At the r2SCAN level, Ba5(BO3)3(CN) (No. 20) shows a Ba a-axis RMS displacement at 298 K of 0.096 Å, a root-mean-square displacement of barium atoms along b at 298 K of 0.105 Å, a Ba c-axis RMS displacement at 298 K of 0.102 Å, a B a-axis RMS displacement at 298 K of 0.090 Å, a root-mean-square displacement of boron atoms along b at 298 K of 0.099 Å and a B c-axis RMS displacement at 298 K of 0.097 Å.
According to r2SCAN, LiCaAs (No. 62) has a Li a-axis RMS displacement at 298 K of 0.134 Å, a root-mean-square displacement of lithium atoms along b at 298 K of 0.114 Å, a Li c-axis RMS displacement at 298 K of 0.117 Å, a Ca a-axis RMS displacement at 298 K of 0.093 Å, a root-mean-square displacement of calcium atoms along b at 298 K of 0.098 Å and a Ca c-axis RMS displacement at 298 K of 0.106 Å.
At the r²SCAN+rVV10 level, SrCuInSe3 (No. 11) shows an In a-axis RMS displacement at 298 K of 0.111 Å, a root-mean-square displacement of indium atoms along b at 298 K of 0.101 Å, an In c-axis RMS displacement at 298 K of 0.106 Å, a Se a-axis RMS displacement at 298 K of 0.105 Å, a root-mean-square displacement of selenium atoms along b at 298 K of 0.099 Å and a Se c-axis RMS displacement at 298 K of 0.097 Å.
According to r2SCAN, LaMn2SiN (No. 63) has a Si a-axis RMS displacement at 298 K of 0.071 Å, a root-mean-square displacement of silicon atoms along b at 298 K of 0.074 Å, a Si c-axis RMS displacement at 298 K of 0.079 Å, a N a-axis RMS displacement at 298 K of 0.089 Å, a root-mean-square displacement of nitrogen atoms along b at 298 K of 0.071 Å and a N c-axis RMS displacement at 298 K of 0.083 Å.
According to r²SCAN+U, AgMnO2 (C2/m) has an Ag a-axis RMS displacement at 298 K of 0.128 Å, a root-mean-square displacement of silver atoms along b at 298 K of 0.095 Å, an Ag c-axis RMS displacement at 298 K of 0.089 Å, a Mn a-axis RMS displacement at 298 K of 0.080 Å, a root-mean-square displacement of manganese atoms along b at 298 K of 0.064 Å and a Mn c-axis RMS displacement at 298 K of 0.088 Å.
According to r2SCAN, Zn2OSe (I-42d) has a Zn c-axis RMS displacement at 298 K of 0.096 Å, a root mean square atomic displacement (Zn, ⊥ c, 298 K) of 0.099 Å, an O c-axis RMS displacement at 298 K of 0.084 Å, a root mean square atomic displacement (O, ⊥ c, 298 K) of 0.086 Å, a Se c-axis RMS displacement at 298 K of 0.090 Å and a root mean square atomic displacement (Se, ⊥ c, 298 K) of 0.088 Å.
At the r2SCAN level, Sr3CuIrO6 (No. 15) shows an Ir a-axis RMS displacement at 298 K of 0.057 Å, a root-mean-square displacement of iridium atoms along b at 298 K of 0.059 Å, an Ir c-axis RMS displacement at 298 K of 0.055 Å, an O a-axis RMS displacement at 298 K of 0.083 Å, a root-mean-square displacement of oxygen atoms along b at 298 K of 0.091 Å and an O c-axis RMS displacement at 298 K of 0.080 Å.
According to r²SCAN+rVV10, Ca2SnBr6 (No. 162) has a Ca c-axis RMS displacement at 298 K of 0.198 Å, a root mean square atomic displacement (Ca, ⊥ c, 298 K) of 0.132 Å, a Sn c-axis RMS displacement at 298 K of 0.266 Å, a root mean square atomic displacement (Sn, ⊥ c, 298 K) of 0.133 Å, a Br c-axis RMS displacement at 298 K of 0.175 Å and a root mean square atomic displacement (Br, ⊥ c, 298 K) of 0.177 Å.
At the r²SCAN+U level, alpha-NaMnO2 shows an O a-axis RMS displacement at 298 K of 0.089 Å, a root-mean-square displacement of oxygen atoms along b at 298 K of 0.066 Å and an O c-axis RMS displacement at 298 K of 0.087 Å.
At the r2SCAN level, SrCa2S3 (No. 71) shows a S a-axis RMS displacement at 298 K of 0.089 Å, a root-mean-square displacement of sulfur atoms along b at 298 K of 0.091 Å and a S c-axis RMS displacement at 298 K of 0.089 Å.
According to r2SCAN, Ca3Al2O6 (No. 139) has a Ca c-axis RMS displacement at 298 K of 0.070 Å, a root mean square atomic displacement (Ca, ⊥ c, 298 K) of 0.079 Å, an Al c-axis RMS displacement at 298 K of 0.060 Å, a root mean square atomic displacement (Al, ⊥ c, 298 K) of 0.060 Å, an O c-axis RMS displacement at 298 K of 0.090 Å and a root mean square atomic displacement (O, ⊥ c, 298 K) of 0.082 Å.
At the r²SCAN+rVV10 level, AgIn3As2S2 (No. 115) shows an Ag c-axis RMS displacement at 298 K of 0.197 Å, a root mean square atomic displacement (Ag, ⊥ c, 298 K) of 0.192 Å, an In c-axis RMS displacement at 298 K of 0.120 Å, a root mean square atomic displacement (In, ⊥ c, 298 K) of 0.114 Å, an As c-axis RMS displacement at 298 K of 0.109 Å and a root mean square atomic displacement (As, ⊥ c, 298 K) of 0.106 Å.
At the r²SCAN+U level, double perovskite La2CoMnO6 (No. 14) shows a La a-axis RMS displacement at 298 K of 0.071 Å, a root-mean-square displacement of lanthanum atoms along b at 298 K of 0.074 Å, a La c-axis RMS displacement at 298 K of 0.070 Å, a Co a-axis RMS displacement at 298 K of 0.062 Å, a root-mean-square displacement of cobalt atoms along b at 298 K of 0.063 Å and a Co c-axis RMS displacement at 298 K of 0.061 Å.
At the r²SCAN+U level, NiTa2Te2O10 (No. 2) shows a Ni a-axis RMS displacement at 298 K of 0.073 Å, a root-mean-square displacement of nickel atoms along b at 298 K of 0.066 Å, a Ni c-axis RMS displacement at 298 K of 0.083 Å, a Ta a-axis RMS displacement at 298 K of 0.063 Å, a root-mean-square displacement of tantalum atoms along b at 298 K of 0.063 Å and a Ta c-axis RMS displacement at 298 K of 0.065 Å.
According to r2SCAN, SrMgZnF6 (P-31c) has a Sr c-axis RMS displacement at 298 K of 0.083 Å, a root mean square atomic displacement (Sr, ⊥ c, 298 K) of 0.104 Å, a Mg c-axis RMS displacement at 298 K of 0.106 Å, a root mean square atomic displacement (Mg, ⊥ c, 298 K) of 0.090 Å, a Zn c-axis RMS displacement at 298 K of 0.109 Å and a root mean square atomic displacement (Zn, ⊥ c, 298 K) of 0.089 Å.
According to r²SCAN+rVV10, AlTe (No. 194) has an Al c-axis RMS displacement at 298 K of 0.126 Å, a root mean square atomic displacement (Al, ⊥ c, 298 K) of 0.117 Å, a Te c-axis RMS displacement at 298 K of 0.131 Å and a root mean square atomic displacement (Te, ⊥ c, 298 K) of 0.107 Å.
According to r2SCAN, LaGaOSe2 (No. 29) has a La a-axis RMS displacement at 298 K of 0.077 Å, a root-mean-square displacement of lanthanum atoms along b at 298 K of 0.087 Å, a La c-axis RMS displacement at 298 K of 0.077 Å, a Ga a-axis RMS displacement at 298 K of 0.106 Å, a root-mean-square displacement of gallium atoms along b at 298 K of 0.090 Å and a Ga c-axis RMS displacement at 298 K of 0.101 Å.
At the r2SCAN level, CsPO2F2 (Pnma) shows a Cs a-axis RMS displacement at 298 K of 0.174 Å, a root-mean-square displacement of cesium atoms along b at 298 K of 0.166 Å, a Cs c-axis RMS displacement at 298 K of 0.177 Å, a P a-axis RMS displacement at 298 K of 0.171 Å, a root-mean-square displacement of phosphorus atoms along b at 298 K of 0.166 Å and a P c-axis RMS displacement at 298 K of 0.169 Å.
At the r²SCAN+U level, double perovskite Ca2CoWO6 shows a W a-axis RMS displacement at 298 K of 0.058 Å, a root-mean-square displacement of tungsten atoms along b at 298 K of 0.057 Å, a W c-axis RMS displacement at 298 K of 0.057 Å, an O a-axis RMS displacement at 298 K of 0.082 Å, a root-mean-square displacement of oxygen atoms along b at 298 K of 0.081 Å and an O c-axis RMS displacement at 298 K of 0.082 Å.
At the r²SCAN+rVV10 level, Ba3Se4I2 (No. 15) shows a Ba a-axis RMS displacement at 298 K of 0.129 Å, a root-mean-square displacement of barium atoms along b at 298 K of 0.132 Å, a Ba c-axis RMS displacement at 298 K of 0.132 Å, a Se a-axis RMS displacement at 298 K of 0.121 Å, a root-mean-square displacement of selenium atoms along b at 298 K of 0.128 Å and a Se c-axis RMS displacement at 298 K of 0.137 Å.
According to r2SCAN, CaIrO3 (No. 63) has an O a-axis RMS displacement at 298 K of 0.070 Å, a root-mean-square displacement of oxygen atoms along b at 298 K of 0.072 Å and an O c-axis RMS displacement at 298 K of 0.072 Å.
At the r2SCAN level, Y3Ag2Al7 (No. 166) shows an Y c-axis RMS displacement at 298 K of 0.085 Å, a root mean square atomic displacement (Y, ⊥ c, 298 K) of 0.075 Å, an Ag c-axis RMS displacement at 298 K of 0.075 Å, a root mean square atomic displacement (Ag, ⊥ c, 298 K) of 0.099 Å, an Al c-axis RMS displacement at 298 K of 0.081 Å and a root mean square atomic displacement (Al, ⊥ c, 298 K) of 0.082 Å.
At the r2SCAN level, KAsF6 (R-3) shows a K c-axis RMS displacement at 298 K of 0.150 Å, a root mean square atomic displacement (K, ⊥ c, 298 K) of 0.168 Å, an As c-axis RMS displacement at 298 K of 0.130 Å, a root mean square atomic displacement (As, ⊥ c, 298 K) of 0.121 Å, a F c-axis RMS displacement at 298 K of 0.179 Å and a root mean square atomic displacement (F, ⊥ c, 298 K) of 0.162 Å.
According to r2SCAN, Cs2Co3S4 (No. 72) has a S a-axis RMS displacement at 298 K of 0.107 Å, a root-mean-square displacement of sulfur atoms along b at 298 K of 0.108 Å and a S c-axis RMS displacement at 298 K of 0.113 Å.